Computed values

[r2SCAN+rVV10//rev-vdW-DF2] Al(Me-amd)(CH3) adsorbed on Ru(10-15), Me-amd: N,N'-dimethylacetamidinate (remark: the same calculation in rev-vdW-DF2 missed its lab check; some starts fell apart, so it may be short-lived): formation energy (reference phases: Al(s), CH4(g), NH3(g), H2(g)) = 0.84 eV
[rev-vdW-DF2] Rh(111) with adsorbed Rh(CH2CHCH)(CO)2 (remark: this method missed its lab check): formation energy (reference phases: Rh(s), CH4(g), H2O(g), H2(g)) = 4.74 eV
[HSE06] F interstitial in low-density amorphous InGaZnO4 (5.53 g/cm³), mean over 3 sites with 1 In + 1 Zn around the defect's anion, Fermi level at the conduction band minimum, against ½F2 (remark: a learned potential made the glass; not checked against measurements): formation energy of the defect in the -1 charge state = -3.80 eV
[RPBE//rev-vdW-DF2] NH2 adsorbed on Mo(321) precovered with 7.2 F per nm², 1.11 nm² cell (remark: the same calculation in rev-vdW-DF2 missed its lab check on clean surfaces): ΔE_form (ref. NH3(g) and H2(g)) = -0.67 eV, weakening of adsorption relative to the clean surface (positive if weaker) = 0.64 eV